Computed values

DFT-HSE06 predicts that CIn2Sc2 (space group R-3m) has a DOS near E_F (about ±0.2 eV) of 0.317 states/eV per atom.
vdW-DF2 gives S4Sc3 (space group I4/mmm) (+1.6% biaxial strain parallel to (100)) a DOS near E_F (about ±0.2 eV) of 0.350 states/eV per atom, a total energy per atom referenced to zero strain of 5.501 meV/atom and a mean in-plane stress σ_∥ (positive = tensile) of 2.552 GPa.
DFT (LDA) predicts that SSeTi (space group P63mc) has a DOS near E_F (about ±0.2 eV) of 0.315 states/eV per atom.
In the lab, Ag (Fm-3m) shows a plasma energy of 9.17 eV (Drude fit to measured dielectric function). DFT (LDA) gives silver (space group Fm-3m) a DOS near E_F (about ±0.2 eV) of 0.270 states/eV per atom, an average electron speed at the Fermi level of 14.02 10⁵ m/s, a ħω_p (directional average) of 9.061 eV and a product of resistivity and electron mean free path, averaged over directions of 8.521 10⁻¹⁶ Ω m².
LAK gives Ge2LaY (space group Amm2) a DOS near E_F (about ±0.2 eV) of 0.592 states/eV per atom and an average electron speed at the Fermi level of 3.945 10⁵ m/s.
LAK gives cubic BaFeO3 (space group Pm-3m) (+1.2% biaxial strain in the (111) plane) a DOS near E_F (about ±0.2 eV) of 0.232 states/eV per atom, an electron spin polarization in an energy window around E_F of 15.44 %, a maximum atom-resolved spin moment of 3.644 Bohr magnetons, a total energy per atom referenced to zero strain of 3.115 meV/atom and a mean in-plane stress σ_∥ (positive = tensile) of 3.737 GPa.
DFT-PBEsol predicts that As3GaNi4 (space group P-6m2) has a DOS near E_F (about ±0.2 eV) of 0.565 states/eV per atom, an arithmetic mean of the Voigt and Reuss shear moduli of 53.49 GPa, an E_Hill of 143.8 GPa, an elastic tensor component C11 of 204.1 GPa, an elastic tensor component C12 of 134.4 GPa and an elastic tensor component C13 of 119.5 GPa.
DFT-HSE06 gives Pb5Si3 (space group Cm) a DOS near E_F (about ±0.2 eV) of 0.115 states/eV per atom.
DFT-PBEsol predicts that B4Ni (space group R-3m) (+1% biaxial strain parallel to (0001)) has a DOS near E_F (about ±0.2 eV) of 0.180 states/eV per atom, a total energy per atom referenced to zero strain of 1.877 meV/atom and a mean in-plane stress σ_∥ (positive = tensile) of 4.116 GPa.
BEEF-vdW predicts that GaSiTi4 (space group I422) has a DOS near E_F (about ±0.2 eV) of 0.925 states/eV per atom.
SCAN gives δ-AuSn (space group P63/mmc) a DOS near E_F (about ±0.2 eV) of 0.301 states/eV per atom and an average electron speed at the Fermi level of 11.61 10⁵ m/s.
DFT-PBEsol predicts that AlNiP (space group P-6m2) has a DOS near E_F (about ±0.2 eV) of 0.369 states/eV per atom and an average electron speed at the Fermi level of 7.863 10⁵ m/s.
rev-vdW-DF2 predicts that MgCuO2 (space group Cmme) has a DOS near E_F (about ±0.2 eV) of 0.252 states/eV per atom.
DFT-r2SCAN predicts that MoPt2-type Pt2W (+3% biaxial strain parallel to (001)) has a DOS near E_F (about ±0.2 eV) of 0.548 states/eV per atom, an average electron speed at the Fermi level of 5.612 10⁵ m/s, a total energy per atom referenced to zero strain of 48.35 meV/atom and a mean in-plane stress σ_∥ (positive = tensile) of 16.10 GPa.
DFT-r2SCAN gives AgCu2Ru3 (space group P3m1) (at the lattice parameters of Ru3Ir2Ag) a DOS near E_F (about ±0.2 eV) of 0.864 states/eV per atom, an electron spin polarization in an energy window around E_F of -8.14 %, a maximum atom-resolved spin moment of 1.175 Bohr magnetons, a ħω_p (directional average) of 5.964 eV, an intraband plasma frequency ω_p (E ∥ ab) of 6.637 eV and a free-carrier plasma energy in the c direction of 4.313 eV.
MN15-L predicts that RuW2 (space group P4/mmm) has a DOS near E_F (about ±0.2 eV) of 1.108 states/eV per atom.